First-principles data

| Formula | Case | Theory | Remark | ⁶⁹Ga quadrupole coupling constant [MHz] | net spin within the atom's Voronoi cell [electrons] |
|---|---|---|---|---|---|
| GaN (gallium nitride) | substitutional F impurity at the N site adjacent to a substitutional Al impurity at the Ga site, charge +1, spin 1/2, about Cs symmetry, nucleus: Ga with 3 N at 1.94 Å, with the most spin | r2SCAN on HSE06 geometries | this charge is never the stable one | 34.6 | 0.332 |